DFT results

Calculations on one Ir atom on free-standing monolayer 1H-MoSe2 with a vacancy of one Mo and three of its Se neighbours (cut from the upper face) (at the transition state for passing through) with r²SCAN+rVV10 (remark: the top is a crossing of two electronic states) yield a height above the mid-plane of the sheet of -0.09 Å, a QTAIM charge of Ir of -0.34 e, a Hirshfeld magnetic moment of Ir of 0.13 Bohr magnetons, a net spin moment of 1 Bohr magnetons, a closest Ir–Se distance of 2.41 Å and a closest Ir–Mo distance of 2.95 Å. Calculations on Rh adatom on a free-standing 1T-ZrS2 monolayer containing a single top-layer S vacancy (where it lands from below) with r²SCAN+rVV10 (remark: this method missed its lab check) yield a height above the mid-plane of the sheet of -1.54 Å. With r²SCAN+rVV10, we obtain for individual Sb atom on a free-standing 1H-WS2 membrane with a defect cut from its upper face by removing one W and three S atoms bonded to it (where it lands from above) (remark: this method missed its lab check) a height above the mid-plane of the sheet of 1.80 Å. With r²SCAN+rVV10, we obtain for one Li atom on free-standing monolayer 1H-MoS2 with two neighbouring S vacancies in the upper face (where it lands from above) (remark: this method missed its lab check) a height above the mid-plane of the sheet of 2.45 Å. Calculations on single Co atom on Se-deficient freestanding monolayer 1H-WSe2, two neighbouring Se atoms removed from the top surface (at the transition state for passing through) with r²SCAN+rVV10 yield a height above the mid-plane of the sheet of -3.56 Å, a QTAIM charge of Co of 0.30 e, a Hirshfeld magnetic moment of Co of 2.47 Bohr magnetons, a net spin moment of 3 Bohr magnetons, a closest Co–Se distance of 2.44 Å and an E_def of the sheet of 0.02 eV. Calculations on one Mn atom on free-standing monolayer 1H-MoSe2 with one Se vacancy in the upper face (at the transition state for passing through) with r²SCAN+rVV10 yield a height above the mid-plane of the sheet of -0.31 Å, a QTAIM charge of Mn of 0.54 e, a Hirshfeld magnetic moment of Mn of 2.13 Bohr magnetons, a net spin moment of 1 Bohr magnetons, a closest Mn–Mo distance of 2.32 Å and a closest Mn–Se distance of 2.38 Å. With r²SCAN+rVV10, we obtain for an Ir adatom on monolayer 1H-MoS2 (free-standing, one S vacancy in the upper face) under 4% biaxial tension (where it lands from below) (remark: this method missed its lab check) a height above the mid-plane of the sheet of -1.62 Å. Calculations on Zn adatom on a free-standing 1H-MoSe2 monolayer containing a single top-layer Se vacancy (at the transition state for passing through) with r²SCAN+rVV10 yield a height above the mid-plane of the sheet of -0.06 Å, a QTAIM charge of Zn of 0.33 e, a Hirshfeld magnetic moment of Zn of 0.13 Bohr magnetons, a net spin moment of 2 Bohr magnetons, a closest Zn–Se distance of 2.37 Å and a closest Zn–Mo distance of 2.43 Å. With r²SCAN+rVV10, we obtain for one Re atom on free-standing monolayer 1H-WS2 with one S vacancy in the upper face (at the transition state for passing through) a height above the mid-plane of the sheet of -2.91 Å, a QTAIM charge of Re of 0.69 e, a Hirshfeld magnetic moment of Re of 3.22 Bohr magnetons, a net spin moment of 3 Bohr magnetons, a closest Re–S distance of 2.24 Å and a closest Re–W distance of 3.15 Å. Calculations on one Rh atom on free-standing monolayer 1H-TaS2 with O in place of one S of the upper face (where it lands from above) with rev-vdW-DF2 (remark: the same calculation in r2SCAN+rVV10 missed its lab check) yield a height above the mid-plane of the sheet of 1.95 Å. Calculations on Zn adatom on a free-standing 1H-TaS2 monolayer containing a single top-layer S vacancy (where it lands from below) with rev-vdW-DF2 (remark: the same calculation in r2SCAN+rVV10 missed its lab check) yield a height above the mid-plane of the sheet of -3.61 Å. With r²SCAN+rVV10, we obtain for Li adatom on a free-standing 1H-MoSe2 monolayer containing a single top-layer Se vacancy (at the transition state for passing through) (remark: the top is a crossing of two electronic states) a height above the mid-plane of the sheet of -0.46 Å, a QTAIM charge of Li of 0.80 e, a Hirshfeld magnetic moment of Li of 0.03 Bohr magnetons, a net spin moment of 1 Bohr magnetons, a closest Li–Mo distance of 2.26 Å and a closest Li–Se distance of 2.29 Å. Calculations on one Ru atom on free-standing monolayer 1H-MoS2 with O in place of one S of the upper face (at the transition state for passing through) with r²SCAN+rVV10 yield a height above the mid-plane of the sheet of -0.24 Å, a QTAIM charge of Ru of 0.29 e, a Hirshfeld magnetic moment of Ru of 0.00 Bohr magnetons, a net spin moment of 0 Bohr magnetons, a closest Ru–S distance of 2.24 Å and a closest Ru–Mo distance of 2.34 Å.